DFT results

When Ir5RhSc6 (Cmmm, #65) is calculated with r2SCAN meta-GGA, the 11 component of the elastic stiffness tensor in Voigt notation is 281 GPa, the 12 component of the elastic stiffness tensor in Voigt notation is 112 GPa, the 13 component of the elastic stiffness tensor in Voigt notation is 135 GPa, the 22 component of the elastic stiffness tensor in Voigt notation is 280 GPa, the 23 component of the elastic stiffness tensor in Voigt notation is 136 GPa and the 33 component of the elastic stiffness tensor in Voigt notation is 253 GPa.

We ran r2SCAN+U on Ba2UVO6 (R-3m) and found that its absolute difference between majority- and minority-spin VBM energies is 2.02 eV and its opposite-spin CBM relative to the overall CBM is 0.90 eV.

We ran r2SCAN meta-GGA on CaMgAuAl (Cmc21) and found that its gold 5d occupation number per atom is 9.7, its DOS-weighted average of E − EF over occupied Au 5d states is -5.39 eV, its aluminum 3p occupation number per atom is 3.2 and its DOS-weighted average of E − EF over occupied Al 3p states is -2.29 eV.

When Cd2MgO6Te (P21/c, #14) is calculated with r2SCAN meta-GGA, the ΔE(VB1–VB2) is 0.02 eV.

We ran r2SCAN+rVV10 on TiV2Te6 (C2/m) and found that its net spin moment is 0.4 Bohr magnetons per atom.

We ran r2SCAN+rVV10 on Rb2TaCl6 (I4/mmm) and found that its net spin moment is 0.0 Bohr magnetons per atom.

When Au6CuGa (I4/mmm, #139) is calculated with r2SCAN meta-GGA, the interband imaginary permittivity ε″ at 3 eV is 8.4 and the interband imaginary permittivity ε″ at 5 eV is 4.9.

When C10H22Cl6Ga2Se2 (P-1, #2) is calculated with r2SCAN+rVV10, the conduction-band effective mass is 1.40 m_0.